Computed values

Sc substituting for Zr (next to 2 N and 2 Ru) in Zr4RuN2 in Cmcm (1 in 16) was studied in BEEF-vdW, where its electronic DOS in a window of about ±0.4 eV centered on the Fermi energy equals 0.519 states/eV per atom. Within DFT-LDA, a neutral indium monovacancy in orthorhombic Ag5 Au1 In2 in Pbam, #55 (32 atoms/cell) is found to have an electronic DOS in a window of about ±0.4 eV centered on the Fermi energy of 0.291 states/eV per atom. Within hybrid DFT (HSE06), Au substituting for Pt in L12 Fe3Pt in Pm-3m (1 in 8) (remark: doubtful: the cells may be in different spin or electronic states, so their differences needn't come from the stated change) is found to have an electronic DOS in a window of about ±0.4 eV centered on the Fermi energy of 0.304 states/eV per atom, a spin polarization near the Fermi level of -40.90 %, a total magnetic moment per cell of 77.41 μB and a maximum spin magnetic moment on a single atom of 3.267 μB. Neutral antisite calcium on the barium sublattice in triclinic Ba4 Ca5 Sr4 in P-1, #2 (26 atoms/cell) was studied in DFT (r2SCAN), where its electronic DOS in a window of about ±0.4 eV centered on the Fermi energy equals 1.345 states/eV per atom. Within DFT (PBEsol), a substitutional tin impurity at the aluminum site (site 4 of 4) in tetragonal Al9 Cu2 Ir1 in P4/mmm, #123 (1/36 substitution) is found to have an electronic DOS in a window of about ±0.4 eV centered on the Fermi energy of 0.344 states/eV per atom. A neutral lead monovacancy in tetragonal Ag1 Cl6 Cs2 Pb1 in I4/mmm, #139 (40 atoms/cell) was studied in hybrid DFT (HSE06), where its electronic DOS in a window of about ±0.4 eV centered on the Fermi energy equals 0.116 states/eV per atom. Within DFT (PBEsol), a substitutional aluminum impurity at the tin site in monoclinic Hf5 Sb2 Sn1 in C2/c, #15 (1/4 substitution) is found to have an electronic DOS in a window of about ±0.4 eV centered on the Fermi energy of 0.680 states/eV per atom. Within r²SCAN+SOC, rhombohedral Sc1 Se2 Y1 in R3m, #160 is found to have an electronic DOS in a window of about ±0.4 eV centered on the Fermi energy of 0.441 states/eV per atom. Within hybrid DFT (HSE06), neutral antisite gallium on the calcium sublattice (14-fold site) in orthorhombic Ca5 Ga2 Mg1 in Fmmm, #69 (32 atoms/cell) is found to have an electronic DOS in a window of about ±0.4 eV centered on the Fermi energy of 0.617 states/eV per atom. Within r²SCAN+D3(BJ), neutral antisite tellurium on the sulfur sublattice (next to 3 Hf) in trigonal Hf2 S4 Te2 Zr1 in P-3m1, #164 (36 atoms/cell) is found to have an electronic DOS in a window of about ±0.4 eV centered on the Fermi energy of 0.213 states/eV per atom. A neutral palladium monovacancy (next to 4 Au, 4 Pd and 4 Sn) in tetragonal Au1 Pd2 Sn1 in P4/mmm, #123 (32 atoms/cell) was studied in DFT (r2SCAN), where its electronic DOS in a window of about ±0.4 eV centered on the Fermi energy equals 0.477 states/eV per atom. Within DFT (r2SCAN), Au substituting for Cu (site 4 of 5) in Pt3AgCu8 in Pmmm (1 in 32) is found to have an electronic DOS in a window of about ±0.4 eV centered on the Fermi energy of 0.416 states/eV per atom. Within rev-vdW-DF2, La2Ni2GeSi in P4mm is found to have an electronic DOS in a window of about ±0.4 eV centered on the Fermi energy of 0.843 states/eV per atom. A substitutional gold impurity at the niobium site in hexagonal Nb3 Te4 in P6_3/m, #176 (with 16.7% gold) was studied in TASK, where its electronic DOS in a window of about ±0.4 eV centered on the Fermi energy equals 0.394 states/eV per atom. Within DFT (r2SCAN), a neutral nitrogen monovacancy in tetragonal In2 Mg6 N1 in P4/mmm, #123 (36 atoms/cell) is found to have an electronic DOS in a window of about ±0.4 eV centered on the Fermi energy of 0.326 states/eV per atom. Within WC, a substitutional oxygen impurity at the nitrogen site in tetragonal Ba1 Co2 N2 in I4/mcm, #140 (1/12 substitution) is found to have an electronic DOS in a window of about ±0.4 eV centered on the Fermi energy of 0.356 states/eV per atom. TiMo2TaSi4 in Pmm2 was studied in SCAN, where its electronic DOS in a window of about ±0.4 eV centered on the Fermi energy equals 0.440 states/eV per atom. MoWVSe6 in Cm was studied in r²SCAN+D3(BJ), where its electronic DOS in a window of about ±0.4 eV centered on the Fermi energy equals 0.172 states/eV per atom, its spin polarization near the Fermi level equals -35.06 %, its maximum spin magnetic moment on a single atom equals 0.932 μB and its excess enthalpy over a mechanical mixture of Cm Mo2VSe6 and Cm W2VSe6 equals -11.88 meV atom⁻¹. Within r²SCAN+rVV10, Pb substituting for Sn (site 2 of 3) in LuMn6Sn6 in P6/mmm (1 in 18) is found to have an electronic DOS in a window of about ±0.4 eV centered on the Fermi energy of 0.647 states/eV per atom, a spin polarization near the Fermi level of -42.88 %, a total magnetic moment per cell of 62.71 μB and a maximum spin magnetic moment on a single atom of 3.821 μB. Within DFT (PBEsol), Mg4LaZn in Pmma is found to have an electronic DOS in a window of about ±0.4 eV centered on the Fermi energy of 0.573 states/eV per atom. Within HISS, AuTeSe in P2/c is found to have an electronic DOS in a window of about ±0.4 eV centered on the Fermi energy of 0.130 states/eV per atom. tetragonal Mo1 Nb2 Si2 in P4/mbm, #127 was studied in r²SCAN+SOC, where its electronic DOS in a window of about ±0.4 eV centered on the Fermi energy equals 0.582 states/eV per atom. A substitutional cobalt impurity at the indium site in cubic In1 Pd3 in Pm-3m, #221 (1/8 substitution) was studied in DFT (PBEsol) (remark: doubtful: a missing or small moment may come from starting with too little spin, or none), where its electronic DOS in a window of about ±0.4 eV centered on the Fermi energy equals 0.914 states/eV per atom. Within r²SCAN+rVV10, SrCa2YSe4 in P2/m is found to have an electronic DOS in a window of about ±0.4 eV centered on the Fermi energy of 0.265 states/eV per atom. monoclinic Fe1 Sb5 Ti10 in C2, #5 was studied in DFT (r2SCAN), where its electronic DOS in a window of about ±0.4 eV centered on the Fermi energy equals 0.859 states/eV per atom, its spin polarization near the Fermi level equals 3.05 % and its maximum spin magnetic moment on a single atom equals 2.504 μB. A substitutional zinc impurity at the platinum site (next to 6 Pt and 6 Sc) in orthorhombic Pt2 Sc1 in Fddd, #70 (1/16 substitution) was studied in optB88-vdW, where its electronic DOS in a window of about ±0.4 eV centered on the Fermi energy equals 0.286 states/eV per atom. A substitutional nickel impurity at the gold site in trigonal Au2 Zn3 in P-3m1, #164 (1/18 substitution) was studied in rev-vdW-DF2, where its electronic DOS in a window of about ±0.4 eV centered on the Fermi energy equals 0.348 states/eV per atom. Within LDA+SOC, a neutral plutonium monovacancy in cubic PuAl3 (32 atoms/cell) (remark: not the ground state) is found to have an electronic DOS in a window of about ±0.4 eV centered on the Fermi energy of 1.344 states/eV per atom, a total magnetic moment per cell of 31.95 μB, a maximum spin magnetic moment on a single atom of 4.343 μB and a maximum on-site orbital magnetic moment (absolute value) of 2.579 μB. Within rev-vdW-DF2, hexagonal Co3 Si1 in P6_3/mmc, #194 is found to have an electronic DOS in a window of about ±0.4 eV centered on the Fermi energy of 1.320 states/eV per atom. Within WC, a substitutional palladium impurity at the iron site in cubic Co2 Fe1 Si1 in Fm-3m, #225 (1/8 substitution) is found to have an electronic DOS in a window of about ±0.4 eV centered on the Fermi energy of 0.834 states/eV per atom, a spin polarization near the Fermi level of -52.78 % and a maximum spin magnetic moment on a single atom of 2.776 μB. A substitutional gallium impurity at the silicon site in tetragonal Hf1 Ru2 Si2 in I4/mmm, #139 (1/10 substitution) was studied in DFT (r2SCAN), where its electronic DOS in a window of about ±0.4 eV centered on the Fermi energy equals 0.371 states/eV per atom. A substitutional chromium impurity at the iron site in cubic Al1 Fe2 Ge1 in Fm-3m, #225 (1/16 substitution) was studied in DFT (PBEsol), where its electronic DOS in a window of about ±0.4 eV centered on the Fermi energy equals 0.814 states/eV per atom, its spin polarization near the Fermi level equals -3.23 % and its maximum spin magnetic moment on a single atom equals 2.063 μB.